Simulation summary

| Compound | Space group | System | Theory | Remark | Workfunction [eV] |
|---|---|---|---|---|---|
| VCr3B3C | Amm2 | (010) surface plane, 4.4 Å thin film | DFT (PBEsol) | doubtful | 4.57 |